1. Σ3 (111)[1-10] symmetric tilt CSL boundary in CsCl-type NiAl with Al substituted by Ta, one solute atom per 0.57 nm²: PBEsol (remark: not checked against measurements) solute binding energy at the most stable site relative to a substitutional site in bulk NiAl, negative if bound -0.66 eV